Computed values

When BAs:Be (N_Be = 10^18.76 cm⁻³, T_growth = 900 °C, anion share = 0.5) is calculated with VASP (PBEsol), the log₁₀ of the free-hole density n_h in cm⁻³ is 18.76, the acceptor level E_A is 0.0454 eV, the log10 of the solid solubility limit in atoms/cm³ is 19.87 and the supersaturation of the dopant is -0.464 eV. When high-temperature barium metasilicate is calculated with r²SCAN+rVV10, the net spin moment is 0.00 Bohr magnetons per atom. When ZrGeO₄ (zirconium germanate) (I4₁/a) is calculated with DFT-HSE06, the calculated E_g (direct) is 5.96 eV and the calculated energy gap including spin-orbit interaction is 5.80 eV. When bis(dimethylamido)germanium(IV) dihydride (100 °C) is calculated with B3LYP-D3(BJ) energies with OrbMol vibrations in transition-state theory, the log10 of the oxide selectivity is 8.70.